DFT results

We ran r2SCAN on HSE06 geometries on an Ag–Li defect pair (Ag_Zn–Li_Zn) in wurtzite zinc oxide (charge 0, spin 1, about Cs symmetry, nucleus: Zn with 4 O at 1.92 to 2.01 Å, 3.34 Å from the atom with the most spin, mean of 2 alike) (remark: the sign means little, as η is near 1) and found that its ⁶⁷Zn quadrupolar coupling constant CQ is -12.1 MHz.